Simulation summary

crystal	system	method	remark	log10 k_b (s⁻¹ per site, unit coverages) at 300 °C
reaction MoH2Cp2* + O* → MoH2(Cp)* + cyclo[CH(O)CHCHCHCH]* on Mo(321)	-	harmonic transition-state theory on RPBE//rev-vdW-DF2	the path's real top is probably higher; only an estimate, as no saddle converged	-3.4
reaction Ru(PhEt)* + O* → Ru(cyclo[C(CHCH3)CHCHCHCHCH])* + OH* on Ru(0001)	PhEt: ethylbenzene	harmonic transition-state theory on optB88-vdW//rev-vdW-DF2	the same calculation in rev-vdW-DF2 missed its lab check on barriers; an adsorbate's ring lies on the surface, and has nearly left its metal; the barrier may be too low, as DFT didn't follow the whole path	4.5